DFT results

PbAs2O6 [P63/mcm] by DFT-HSE06 => least vertical distance from the electrons' band to the next, near its edge, in HSE06, up to 5 eV 1.18 eV
ScGaO3 [C2/m] by DFT-HSE06 => least vertical distance from the electrons' band to the next, near its edge, in HSE06, up to 5 eV 0.68 eV
PoO(TeO3) [C2/c] by DFT-HSE06 => least vertical distance from the electrons' band to the next, near its edge, in HSE06, up to 5 eV 0.28 eV
BeGeN2 [Pna21] by DFT-HSE06 => least vertical distance from the electrons' band to the next, near its edge, in HSE06, up to 5 eV 1.31 eV
triclinic In4Hf3O12 [P-1, triclinic], carriers: electrons by DFT-HSE06 => least vertical distance from the electrons' band to the next, near its edge, in HSE06, up to 5 eV 2.22 eV
Sr4GeSi3O8(OH)8 [P2], carriers: electrons by DFT-HSE06 => least vertical distance from the electrons' band to the next, near its edge, in HSE06, up to 5 eV 1.87 eV
K40Cu7AsO16Se8 [Fmm2], carriers: electrons by DFT-HSE06 => least vertical distance from the electrons' band to the next, near its edge, in HSE06, up to 5 eV 0.11 eV
rhombohedral cadmium aluminum oxide (CdAl2O4) [R-3m, rhombohedral] by DFT-HSE06 => least vertical distance from the electrons' band to the next, near its edge, in HSE06, up to 5 eV 2.78 eV